r2SCAN meta-GGA run on K3BaSe2Cl (space group No. 123), substitutional Te on the Cl site (Te_Cl), 1 in every 4 substituted finished: a-axis length = 6.555 Å, c = 6.556 Å, ⟨d⟩ from the doped site to its 6 NNs = 3.346 Å, relative variation of the volume per atom = 2.468 %
DFT (PBE) run on Pd finished: a-axis length = 3.946 Å; vs observed: a = 3.89 Å (fcc, 298 K)
r2SCAN meta-GGA run on GaInO3 (space group No. 155), substitutional Zn on the In site (Zn_In), 1 in every 8 substituted finished: a-axis length = 5.256 Å, c = 13.91 Å, ⟨d⟩ from the doped site to its 6 NNs = 2.136 Å, relative variation of the volume per atom = -1.114 %
DFT (PBE) run on Sc5AlN6 (space group No. 12), substitutional C on the N site (C_N) (next to 6 Sc), 1 in every 12 substituted finished: a-axis length = 16.42 Å, b = 3.154 Å, c = 5.479 Å, ⟨d⟩ from the doped site to its 6 NNs = 2.267 Å, relative variation of the volume per atom = 0.940 %
DFT (PBE) run on GaAlP2 (space group P3m1), Si substituting for Ga, 1 in 9 finished: a-axis length = 3.896 Å, c = 6.324 Å, ⟨d⟩ from the doped site to its 4 NNs = 2.305 Å, relative variation of the volume per atom = -0.390 %
DFT (PBEsol) run on Ga10AlInP10As2 (space group No. 1), substitutional Se on the P site (Se_P) (site 9 of 10), 1 in every 10 substituted finished: a-axis length = 7.773 Å, b = 7.942 Å, c = 10.30 Å, ⟨d⟩ from the doped site to its 4 NNs = 2.534 Å, relative variation of the volume per atom = 1.343 %
DFT (PBEsol) run on CuSnO2 (space group P4/nmm) finished: a-axis length = 3.800 Å, c = 8.768 Å
DFT (PBEsol) run on CoNi2Si6 (space group No. 164), substitutional Fe on the Ni site (Fe_Ni), doped with 25% iron finished: a-axis length = 3.768 Å, c = 9.291 Å, ⟨d⟩ from the doped site to its 8 NNs = 2.300 Å, relative variation of the volume per atom = -0.272 %
DFT (PBEsol) run on GdY (space group No. 187) finished: a-axis length = 3.565 Å, c = 5.650 Å, theoretical density = 6.574 g/cm^3, mean nearest-neighbour (NN) spacing = 3.495 Å, average bond length from Gd to its 12 closest atoms = 3.530 Å
DFT (PBEsol) run on TiWAsP (space group No. 44) finished: a-axis length = 3.266 Å, b = 3.302 Å, c = 11.26 Å, theoretical density = 9.233 g/cm^3, mean nearest-neighbour (NN) spacing = 2.481 Å, shortest interatomic distance = 2.459 Å
DFT-LDA run on Si2CGe (space group R3m) finished: a-axis length = 3.377 Å, c = 35.56 Å
r²SCAN+D3(BJ) run on 3R-MoSe2 (space group No. 160) finished: a-axis length = 3.305 Å, c = 19.44 Å; vs observed: a = 3.292, c = 19.392 Å (3R)
PBE+D3(BJ) run on W2Mo2SSe7 (space group P3m1) finished: a-axis length = 3.263 Å, c = 25.36 Å
DFT (PBEsol) run on LiBSTe (space group Pmm2) finished: a-axis length = 3.118 Å, b = 4.112 Å, c = 5.828 Å
DFT-LDA run on AlNbO4 (space group No. 65) finished: a-axis length = 6.324 Å, b = 6.431 Å, c = 2.954 Å, theoretical density = 5.083 g/cm^3, mean nearest-neighbour (NN) spacing = 1.918 Å, shortest interatomic distance = 1.910 Å
DFT (PBE) run on ZnSnPAs (space group No. 25), substitutional Cu on the Zn site (Cu_Zn), 1 in every 8 substituted finished: a-axis length = 4.101 Å, b = 4.121 Å, c = 5.791 Å, ⟨d⟩ from the doped site to its 4 NNs = 2.348 Å, relative variation of the volume per atom = -0.988 %
DFT (PBEsol) run on YCo2Ge2 (space group I4/mmm), Pd substituting for Co, 1 in 10 finished: a-axis length = 3.926 Å, c = 10.06 Å, ⟨d⟩ from the doped site to its 4 NNs = 2.432 Å, relative variation of the volume per atom = 1.610 %
DFT (PBEsol) run on rock-salt ZrN, substitutional O on the N site (O_N), 1 in every 27 substituted finished: a-axis length = 4.551 Å, ⟨d⟩ from the doped site to its 6 NNs = 2.341 Å, relative variation of the volume per atom = 0.005 %
DFT (PBEsol) run on chalcopyrite ZnGeAs2, substitutional Ag on the Zn site (Ag_Zn), doped with 12.5% silver and biaxially strained by +3% in the (001) plane finished: a-axis length = 5.829 Å, c = 10.91 Å, ⟨d⟩ from the doped site to its 4 NNs = 2.520 Å, relative variation of the volume per atom = 0.345 %
DFT (PBEsol) run on Ba2ZrTaO6 (space group No. 225), substitutional Hf on the Zr site (Hf_Zr), 1 in every 4 substituted finished: a-axis length = 8.264 Å, ⟨d⟩ from the doped site to its 6 NNs = 2.093 Å, relative variation of the volume per atom = -0.333 %
DFT (PBE) run on ScS (space group No. 166), substitutional Ti on the Sc site (Ti_Sc), doped with 25% titanium and biaxially strained by +3% in the (111) plane finished: a-axis length = 3.803 Å, c = 8.600 Å, ⟨d⟩ from the doped site to its 6 NNs = 2.637 Å, relative variation of the volume per atom = -1.731 %
r2SCAN meta-GGA run on HfZr2TiO8 (space group Cmmm) finished: a-axis length = 6.757 Å, b = 6.790 Å, c = 6.352 Å, theoretical density = 6.118 g/cm^3, mean nearest-neighbour (NN) spacing = 2.022 Å, shortest interatomic distance = 1.989 Å
DFT (PBE) run on ScSi2NbO8 (space group No. 119), substitutional Ga on the Si site (Ga_Si) (site 2 of 2), 1 in every 6 substituted finished: a-axis length = 6.551 Å, c = 6.083 Å, ⟨d⟩ from the doped site to its 4 NNs = 1.815 Å, relative variation of the volume per atom = 2.150 %
DFT (PBEsol) run on LiHg3, film, in (0001) orientation,, roughly 7 angstroms thick finished: a-axis length = 6.222 Å, mean nearest-neighbour (NN) spacing = 3.038 Å, thickness between the outermost atoms = 5.167 Å
DFT (PBE) run on Be3ZnS2Te2 (space group No. 160) finished: a-axis length = 3.842 Å, c = 37.51 Å, theoretical density = 4.276 g/cm^3, mean nearest-neighbour (NN) spacing = 2.286 Å, shortest interatomic distance = 2.088 Å
DFT (PBEsol) run on Ta3CN2 (space group No. 44) finished: a-axis length = 2.961 Å, b = 5.722 Å, c = 15.37 Å
DFT (PBEsol) run on beta-Sb2Te3 (remark: doubtful: the k-mesh, or the interpolation on it, may be too coarse) finished: a-axis length = 7.561 Å, b = 21.94 Å, c = 4.447 Å
DFT-LDA run on fluorite-type CoSi2 (space group Fm-3m), Cu substituting for Co, 1 in 8 finished: a-axis length = 5.305 Å, ⟨d⟩ from the doped site to its 8 NNs = 2.365 Å, relative variation of the volume per atom = 1.061 %
DFT (PBE) run on GaSb, substitutional As on the Sb site (As_Sb), 1 in every 16 substituted finished: a-axis length = 6.184 Å, ⟨d⟩ from the doped site to its 4 NNs = 2.546 Å, relative variation of the volume per atom = -1.326 %
PBE+D3(BJ) run on NbWTe4 (space group No. 8) finished: a-axis length = 13.46 Å, b = 3.577 Å, c = 6.177 Å, theoretical density = 8.894 g/cm^3, mean nearest-neighbour (NN) spacing = 2.726 Å, conventional-cell β = 98.89 °
r2SCAN meta-GGA run on In3GaAl2N6 (space group No. 1) finished: a-axis length = 3.313 Å, b = 5.387 Å, c = 8.894 Å
PBE+D3(BJ) run on Sn3SSe5 (space group No. 156), substitutional I on the S site (I_S), 1 in every 4 substituted finished: a-axis length = 3.826 Å, c = 18.38 Å, ⟨d⟩ from the doped site to its 3 NNs = 3.050 Å, relative variation of the volume per atom = 2.689 %